First-principles data

Cu-Pt compound CuPt (space group P4/mmm), pressurized to 6 GPa
functional: AM05
avg. Fermi velocity v_F: 4.053 10⁵ m/s

magnesium zinc oxide (Mg2ZnO3) (space group P-3m1), uniaxial strain ∥ [1-100]: +0.8%
functional: r²SCAN
effective mass of electrons: 0.34 m₀

RbCuScN2 (space group P-4m2)
functional: LDA
magnetic moment: 0.13 Bohr magnetons per atom

B3 aluminum phosphide
functional: GW (G₀W₀@PBE)
calculated band-gap energy: 2.31 eV
observed: band gap 2.45 eV (zincblende, 298 K, indirect)